Computed values

[DFT (r2SCAN)] orthorhombic Pd₅CuBi₂ (space group Pmma, orthorhombic): reflectivity at 450 nm = 53 %, reflectivity at 550 nm = 57 %, reflectivity at 633 nm = 58 %, reflectivity at 650 nm = 59 %
[DFT (r2SCAN)] cubic CaYB₁₂ (space group Fm3̄m, cubic): bare Drude plasma energy = 4.10 eV, lowest plasmon frequency = 1.55 eV, threshold photon energy ħω_ib for interband absorption = 0.38 eV, optical transparency window width ΔE above the plasmon = 0.73 eV, percentage of solar radiation absorbed by an opaque slab = 59 %, visible light transmittance of a 10 nm film = 79 %
[hybrid DFT (HSE06)] orthorhombic La₂MnSbO₇ (space group Imma, orthorhombic): computed band gap = 1.49 eV
[DFT (r2SCAN)] tetragonal SrNi₄Ge₄ (space group I4/m, tetragonal): density of states at the Fermi level = 0.16 per eV per atom
[DFT (r2SCAN)] orthorhombic Rh₄CuAl₃ (space group Pmmm, orthorhombic): ΔHf = -0.90 eV/atom
[DFT (r2SCAN)] orthorhombic K₂Co₃Se₄ (space group Fmmm, orthorhombic): computed direct band gap = 1.13 eV
[hybrid DFT (HSE06)] tetragonal Cs₂CaP₄O₁₂ (space group I4̄, tetragonal): computed direct band gap = 7.53 eV, bandgap calculated with spin–orbit coupling (SOC) = 7.47 eV
[DFT (r2SCAN)] Rh4Pt2Sn2B (space group I4/mmm): (ρλ)_max (worst transport axis) = 22.6 ×10⁻¹⁶ Ω m²
[DFT (r2SCAN)] rhombohedral Pt₄Ga₃Al (space group R3, rhombohedral): ε″ (interband, 3 eV) = 17, ε″ (interband, 5 eV) = 7.9
[DFT (r2SCAN)] CrZnAl2 (space group I-4m2): ε″ (interband, 3 eV) = 17, ε″ (interband, 5 eV) = 11
[DFT (r2SCAN)] Ce2GeTaN5 (space group Cmc21): cell volume per atom = 12.9 Å³/atom
[r2SCAN+rVV10] orthorhombic CsMnScSe₃ (space group Cmcm, orthorhombic): maximum integrated spin magnetization within an atomic sphere = 4.05 μ_B
[DFT (r2SCAN)] La6RhIr2Pd (space group R3): mean Bader basin volume V_Bader of La = 28.2 Å3, mean Bader basin volume V_Bader of Rh = 31.9 Å3, mean Bader basin volume V_Bader of Ir = 34.7 Å3, mean Bader basin volume V_Bader of Pd = 32.6 Å3
[DFT (r2SCAN)] NaCaRhH6 (space group F-43m): cell volume per atom = 10.2 Å³/atom
[r2SCAN+rVV10] monoclinic NaLiNpSe₃ (space group P2₁/m, monoclinic): mean Bader basin volume V_Bader of Na = 9.3 Å3, mean Bader basin volume V_Bader of Li = 4.1 Å3, mean Bader basin volume V_Bader of Np = 20.3 Å3, mean Bader basin volume V_Bader of Se = 37.0 Å3
[DFT (r2SCAN)] rhombohedral AgAu₂Zn₄ (space group R3̄m, rhombohedral): G = 23.6 GPa, modulus of elasticity = 65.9 GPa, Poisson's ratio ν = 0.40, ρ = 10.9 g cm⁻³, bulk modulus (K) = 107 GPa, AU = 1.0
[DFT (r2SCAN)] monoclinic CrSbS₂ (space group P2₁/m, monoclinic): minimum chromium–sulfur bond distance d_min = 2.37 Å, minimum antimony–sulfur bond distance d_min = 2.69 Å
[r2SCAN shifted to the HSE06 gap] Cs4ZnGe2O7 (space group P-1): refractive index at 589 nm for light polarized at 6° to b = 1.68, index of refraction at 14° to the a-axis for a wavelength of 589 nm = 1.69, RI at 589 nm (42° from the c axis) = 1.72
[DFT (r2SCAN)] orthorhombic ZnO (space group Pnma, orthorhombic): energy separation ΔE to the next valence band = 0.00 eV
[DFT (r2SCAN)] orthorhombic Ti₂MoSn (space group Cmcm, orthorhombic) (remark: metallic, and in good metals electrons carry most of the heat): K/G = 1.99, longitudinal acoustic velocity = 5.80 km s⁻¹, shear wave velocity = 3.18 km s⁻¹, average speed of sound = 3.54 km s⁻¹, TD = 409 K, minimum lattice thermal conductivity = 1.0 W/mK
[DFT (r2SCAN)] monoclinic Sc₂CoAs (space group P2₁/m, monoclinic): minimum cobalt–arsenic bond distance d_min = 2.49 Å, minimum scandium–cobalt bond distance d_min = 2.61 Å
[DFT (r2SCAN)] tetragonal ScTaFe₂ (space group P4/mmm, tetragonal): volume-normalized absorption cross section of a small nanosphere in water (400–700 nm) = 9.2 μm²/μm³, volume-normalized absorption cross section of a small nanosphere in water (700–1350 nm) = 4.2 μm²/μm³
[DFT (r2SCAN)] ScAgGa2 (space group Cmcm): ⟨ε2^inter⟩ (800–2500 nm) = 31
[r2SCAN+U shifted to the HSE06 gap] tetragonal TlNiTeO₆ (space group P4₂nm, tetragonal): no(589 nm) = 1.48, refractive index at 589 nm for light polarized along c = 2.17